Calculated properties

[r²SCAN+rVV10] BaSr2Zn2Si2 (space group R-3m, no. 166): E_f = -0.43 eV atom⁻¹
[DFT-r2SCAN] lapieite (CuNiSbS3): E_f = -0.39 eV atom⁻¹
[DFT-r2SCAN] BaYCoMnO5 (space group Pm, no. 6): E_f = -2.59 eV atom⁻¹
[DFT-r2SCAN] AgBi3S5 (space group C2/m, no. 12): E_f = -0.38 eV atom⁻¹; vs experimental value: formation enthalpy -323.4 kJ/mol (298 K, EMF)